Computed values

formula	system	functional	remark	smallest Wiberg index between chromium and a coordinated carboxyl oxygen	largest Wiberg index of the Cr–O bonds to carboxyl donor atoms	Cr–O(water) Wiberg bond order
aqueous [Cr(C2O4)2(H2O)2]⁻	octahedral, quartet, ligand bound by 4 carboxyl O; ligand, in any protonation state: oxalate	ωB97M-V/SMD//B3LYP-D4 with no outer waters	a structure keeps a stray imaginary mode	0.41	0.44	0.28